| Compound | Method | Remark | Theoretical band gap (tail states excluded) [eV] |
|---|---|---|---|
| amorphous Se63.9Sb23S7.1Si6 | HSE06 | a learned potential made the glass; the network and its density may be an artifact of the potential | 2.214 |